Pt$_5$Rh$_3$ (I4/mmm) by PBEsol (remark: doubtful: the average over energy may be far from the value at the Fermi level itself, and can even change the other way) → average DOS within approximately ±0.4 eV of the Fermi level 1.573 states/eV per atom